crystal & case & functional & remark & result \\
\hline
clean (110) surface of molybdenum & reaction Hf(MeCp)2Me(OMe) → Hf(MeCp)2(OMe)* + Me* (Hf(MeCp)2Me(OMe) = methoxo(methyl)bis(methylcyclopentadienyl)hafnium), cell footprint 1.12 nm², gas pressure set to 10 Pa & transition-state theory on r²SCAN+rVV10 & this method missed its lab check on sticking probabilities; with estimated vibrations & log10 of the rate constant of the reverse reaction in s⁻¹ at 250 °C -4.2; log10 of the reaction probability at 250 °C 0.0 \\
amorphous HfO$_2$ with 6.7 OH/nm² & reaction [C2H5O]* + HfCl4 → Cl* + [C2H5O]HfCl3 at a full inhibitor layer of ethanol (bound by EtOH + OH* → C2H5O* + H2O; 5.9 per nm²), less one molecule per cell,, cell footprint 1.19 nm², gas pressure set to 10 Pa & transition-state theory on HSE06-D3(BJ)//r²SCAN+rVV10 & not checked against measurements; from a constrained structure, not a true saddle; in the adsorbed product the ligand only bridges to the surface; one patch of a glass that a learned potential made; the top may be a constrained point on the way into the layer; with estimated vibrations & log10 of the rate constant of the reverse reaction in s⁻¹ at 250 °C 2.1 \\